Computed values

r2SCAN+D3(BJ) gives P2O3 (P21/m) a calculated band gap of 3.9 eV. HISS gives monoclinic C6H4BCl3N2Se (C2/m, No. 12) (external pressure of 6 GPa) a calculated band gap of 1.9 eV.